According to optB88-vdW//rev-vdW-DF2, CH₃CC* dissociation into CH₂CC* and H* on the Si-terminated C49-TiSi₂(021) surface (a < c < b) (remark: not checked against measurements) has a ΔE_rxn (species adsorbed separately) of 0.23 eV. At the RPBE//r²SCAN+rVV10 level, the etch step F2(g) → F (on a further Si and a further Si) + F (on the site's own Si), with the surface's Si-Si parted (the first reaction of F2 near the Si-Ge dimer bond of (*Ge)2(*GeH)SiH; Ge in place of three of the site's Si neighbours) on (2×1)-reconstructed Si(100) carrying one H on every dimer atom (1.18 nm² surface cell) (remark: not checked against measurements) shows an E(product) − E(separated reactants) of -5.23 eV. At the RPBE//r²SCAN+rVV10 level, the etch step *WF2 + *F → WF3(g) (the W is an adatom, and takes F from the terrace) on W(110) with 0.9 F per nm² on its terrace (1.13 nm² cell) (remark: not checked against measurements) shows a reaction energy excluding product desorption of -0.14 eV. At the optB88-vdW//rev-vdW-DF2 level, the reaction of adsorbed C₆H₆ with adsorbed O to form adsorbed cyclic CCHCHCHCHCH and adsorbed OH on Ir(111) (remark: not checked against measurements) shows a ΔE_rxn (species adsorbed separately) of 0.87 eV.